Simulation summary

1. C20H12F2N4O4 [No. 15], (100) biaxial strain, ε = +0.5%: rVV10 strain energy 0.036 meV/atom, average in-plane stress (σxx + σyy)/2 (tensile > 0) 0.112 GPa
2. TaTi2MgO6 [No. 146], (0001) biaxial strain, ε = +0.8%: r²SCAN strain energy 1.018 meV/atom, average in-plane stress (σxx + σyy)/2 (tensile > 0) 2.335 GPa
3. Cs4ZnCdSb2H2 [Pm], +0.5% uniaxial strain along [001]: r²SCAN strain energy 0.027 meV/atom, uniaxial stress (tension positive) 0.066 GPa
4. In4AuPdLa12 [No. 189], (0001) biaxial strain, ε = -0.75%: PET-OMat-S (machine-learned potential) strain energy 0.176 meV/atom, average in-plane stress (σxx + σyy)/2 (tensile > 0) -0.132 GPa
5. PdPt5Ta4 [No. 123], ε_[100] = +1.5%, uniaxial: EAM (force field) strain energy 2.264 meV/atom, uniaxial stress (tension positive) 2.849 GPa
6. Mg3Hg2SSe4 [No. 160], +2.4% [0001] uniaxial strain, lateral dimensions fixed: GGA-PBEsol strain energy 3.626 meV/atom, uniaxial stress (tension positive) 1.856 GPa
7. CuSc5Se6S2 [No. 160], (0001) biaxial strain, ε = -1%: CHGNet 0.3.0+D3(BJ) (machine-learned potential) strain energy 0.718 meV/atom, average in-plane stress (σxx + σyy)/2 (tensile > 0) -0.548 GPa
8. CrB2 [No. 166], (10-10) biaxial strain, ε = -1.2%: SevenNet-0 (machine-learned potential) strain energy 2.663 meV/atom, average in-plane stress (σxx + σyy)/2 (tensile > 0) -4.634 GPa
9. Au3Ag3O4 [No. 166], ε_[0001] = +3.6%, uniaxial: MACE-MPA-0 (machine-learned potential) strain energy 3.029 meV/atom, uniaxial stress (tension positive) 1.494 GPa
10. BaGe4O9 [No. 150], (11-20) biaxial strain, ε = +0.8%: r²SCAN strain energy 0.941 meV/atom, average in-plane stress (σxx + σyy)/2 (tensile > 0) 1.408 GPa
11. Be3Cd5S7Te [No. 8], ε_[010] = -3%, uniaxial: MACE-MPA-0 (machine-learned potential) strain energy 3.552 meV/atom, uniaxial stress (tension positive) -1.736 GPa
12. BiBa2Br [No. 166], (0001) biaxial strain, ε = -3%: WC strain energy 8.979 meV/atom, average in-plane stress (σxx + σyy)/2 (tensile > 0) -1.188 GPa